ZrSi [Pnma, #62], constrained to the TiSi lattice
functional: r²SCAN
density of states within about 0.2 eV of the Fermi level: 0.200 states/eV per atom